Computed values

HISS run on near-interface oxygen vacancy in a-HfO2/a-InGa3Zn2O8, 0.9 Å into the amorphous HfO2 from interface 2, at a site bonded to 2 Hf + 1 Zn (remark: one site in one model; shallow levels aren't counted; a lower structure may be missing) finished: stable charge across the gap of amorphous InGa3Zn2O8 = 2 e
HSE run on interstitial hydrogen near the interface between amorphous Al2O3 and the underlying amorphous InGa3Zn2O8, 6.4 Å into the amorphous InGa3Zn2O8 from interface 1, bonded to 1 O at charge +1, bonded to 2 Zn at charge -1 (remark: one site in one model; shallow levels aren't counted) finished: stable charge across the gap of amorphous InGa3Zn2O8 = 1 e